DFT results

diffusion of Cu along the fcc Rh Σ5 (210)[001] symmetric tilt GB was studied in r2SCAN meta-GGA (remark: this method missed its lab check), where its energy penalty for substitutional occupancy by Cu relative to its most stable state there equals 0.00 eV, its energy of the Cu–vacancy pair on the Rh lattice sites above the Cu ground-state configuration there equals 1.14 eV and its relative energy of the Cu interstitial or interstitialcy, referenced to the most stable Cu state there equals 0.30 eV.

Cu diffusing along the Rh(111)/TiN(111) CSL interface (Ti termination) (16:13 lattice match, 13.9° rotation, strains of -0.4% and -0.4% in TiN) was studied in r2SCAN meta-GGA (remark: this method missed its lab check; an idealized interface), where its energy penalty for substitutional occupancy by Cu relative to its most stable state there equals 0.00 eV.

Cu diffusion along the coincidence interface of Ru(0001) with N-terminated WC-type TaN(0001) (16:13 lattice match, 13.9° rotation, strains of 2.2% and 2.2% in TaN) was studied in RPBE (remark: the same calculation in r2SCAN missed its lab check; an idealized interface), where its energy penalty for substitutional occupancy by Cu relative to its most stable state there equals 0.00 eV.